DFT results

According to PET-OMat-S (machine-learned potential), the Sc2S2Se (100) surface in I-4m2, tetragonal (3.8 Å slab) has a surface energy per unit area of 0.45 J/m^2. At the PBE+D3(BJ) level, Rb2ClI in P4/mmm shows an electron effective mass of 0.33 m_0. At the r2SCAN+SOC level, the (11-20) surface of YLuSe2F2 in R-3m (6.1 Å film) (remark: doubtful: it includes the strain energy of another functional's geometry) shows a surface energy per unit area of 0.87 J/m^2. At the MACE-MPA-0 (machine-learned potential) level, Bi incorporated on the Te sublattice (Bi(Te)) in CdHg3Se2Te2 in Cmm2, orthorhombic (on 1 of 8 sublattice sites) shows a substitution energy E_sub of 1.06 eV. At the PBEsol level, the ordered Ta0.5Nb0.5N (100) surface in Imm2, orthorhombic (5.9 Å slab) shows a D(E) averaged from about 0.2 eV below to about 0.2 eV above EF of 0.627 states/eV per atom. According to PBE, the scheelite-type PbWO4 (001) surface (9.2 Å slab) has an average nearest-neighbour interatomic distance of 1.929 Å, a distance between the top and bottom atomic planes of the slab of 7.928 Å and a min. internuclear distance of 1.767 Å. At the PBEsol level, Cs2AlGaS4 (cesium aluminum gallium sulfide) in C2, monoclinic shows a bulk elastic modulus of 17 GPa. At the PET-OMat-S (machine-learned potential) level, Ga2Al2AsSb3 in Cm, monoclinic shows a Debye temperature from elastic constants of 275.7 K. At the PBEsol level, the (110) surface plane of Sr-Zn-Ag compound SrZn2Ag in P4/mmm, tetragonal (12.1 Å slab) shows a surface energy per unit area of 0.43 J/m^2. At the PET-OMat-S+D3(BJ) (machine-learned potential) level, neutral Li in an interstitial position (Li(i)) in ordered AlTe0.5Se0.5 in R3m, rhombohedral (relative to the pure elements, supercell of 28 atoms) shows a defect formation enthalpy ΔHf of -0.92 eV. According to PBE+D3(BJ), NbW2S6 in Cm has a unit-cell parameter a of 15.00 Å, a cell length b of 3.209 Å, a c lattice constant of 6.969 Å, a density of 6.863 g cm⁻³, an average nearest-neighbour interatomic distance of 2.411 Å and a β angle of the conventional unit cell of 109.6 deg. At the r2SCAN level, NaO (sodium oxide) in P-62m, hexagonal shows a theoretical widest gap in the density of states around EF of 2.340 eV and a theoretical E_gap (HOMO-LUMO) of 2.340 eV.